DFT results

tetragonal Mo$_2$VO$_6$ (No. 136), (001) face, 16.6 Å slab; DFT-PBEsol; DOS near E$_F$ (about ±0.2 eV) 0.455 states/eV per atom; electron spin polarization in an energy window around E$_F$ 28.13 %; maximum atom-resolved spin moment 0.780 μ_B
Pd2In3 (P-3m1), (11-20) surface, 4.5 Å film; SCAN+rVV10 (remark: doubtful); DOS near E$_F$ (about ±0.2 eV) 0.428 states/eV per atom